Computed values

Compound  Symmetry  Case  Method  Cleaving energy [J/m^2]
ZrTiSn2S8  P2  isolated sheet, 2 layers  MACE-MPA-0+D3(BJ) (machine-learned potential)  0.46
ordered GaTe0.5Se0.5  R3m  isolated sheet, 1 layer  PET-MAD-S 1.6+D3(BJ) (machine-learned potential)  0.29